Calculated properties

r2SCAN+U run on GaMoO6Sn (P42nm), absolute temperature 600 K finished: cubic forces at classical thermal displacements percent of harmonic = 19, four phonon percent of heat carrying phonons scattering = 8, tunnelling percent of conductivity = 13
r2SCAN run on Ag2AlBSe4 (I-4) finished: thermal pressure at 300 K (a) = 1.9 MPa/K, thermal pressure at 300 K (b) = 1.9 MPa/K, thermal pressure at 300 K (c) = 1.0 MPa/K
r2SCAN run on GeNi2SbTi2 (I-42d) finished: rms displacement at 298 K (Ti, c) = 0.069 Å, rms displacement at 298 K (Ti, perpendicular to c) = 0.071 Å, rms displacement at 298 K (Ni, c) = 0.070 Å, rms displacement at 298 K (Ni, perpendicular to c) = 0.071 Å, rms displacement at 298 K (Ge, c) = 0.067 Å, rms displacement at 298 K (Ge, perpendicular to c) = 0.070 Å
r2SCAN run on LaPS (Pnma), at 300 K finished: median speed (heat carriers along the best direction) = 2.3 km/s, median lifetime (heat carriers along the best direction) = 8.7 ps
r2SCAN + SOC run on AlInN2 (Pna21), hole carriers finished: Seebeck coefficient at 600 K (doping 1e+18 per cm³) = 773 μV/K, Seebeck coefficient at 600 K (doping 1e+19 per cm³) = 575 μV/K, Seebeck coefficient at 600 K (doping 1e+20 per cm³) = 378 μV/K, Seebeck coefficient at 600 K (doping 1e+21 per cm³) = 192 μV/K
r2SCAN + SOC run on ClErH (R-3m) (remark: The undoped crystal's own electrons and holes change the coefficient by 10 μV/K or more up to 10²⁰ per cm³ at 300 K, up to 10²⁰ at 600 K and up to 10²¹ at 900 K, and the second set's often at heavier doping and lower temperature too. Those values, of which some even have their sign reversed, hang on the overlap, and on giving electrons and holes the same relaxation time. r2SCAN can close a real gap. In the DFT code and without spin-orbit coupling, HSE06 gives these bands no gap) finished: undoped conductivity over relaxation time (300 K) = 50 ×10¹⁸ per Ω m s, undoped conductivity over relaxation time (600 K) = 51 ×10¹⁸ per Ω m s, undoped conductivity over relaxation time (900 K) = 53 ×10¹⁸ per Ω m s
r2SCAN+U run on MnGa2O4 (I-4) finished: rms displacement at 298 K (Mn, c) = 0.124 Å, rms displacement at 298 K (Mn, perpendicular to c) = 0.087 Å, rms displacement at 298 K (Ga, c) = 0.085 Å, rms displacement at 298 K (Ga, perpendicular to c) = 0.085 Å, rms displacement at 298 K (O, c) = 0.102 Å, rms displacement at 298 K (O, perpendicular to c) = 0.093 Å
r2SCAN run on MgS2Zn (Cm) finished: refractive indices for light polarised (at θ = 9° from z and φ = 180° from x) = 2.105, refractive indices for light polarised (along b) = 2.133, refractive indices for light polarised (at θ = 81° from z and φ = 0° from x) = 2.145